First-principles data

1. magnesiochromite (MgCr2O4): PBE0 μ_spin(Cr) 2.46 Bohr magnetons [observed: ordered moment 2.63 μB (for Cr, 4.2 K)]